Compound; Symmetry; Case; Method; Result
AsOF; P21; -; HSE06+D3(BJ); computed E_g 5.04 eV
YInTa2O8; P2; fixed LaYTa2O8 cell; DFT-HSE06; computed E_g 4.71 eV
HfZr3S3Se5; Cm; -; rev-vdW-DF2; harmonic mean of the directional hole effective masses 0.264 m_0
TiNAt; Pmmn; -; PET-MAD-S 1.6+D3(BJ) (machine-learned potential); cell volume per atom 21.3 Å3/atom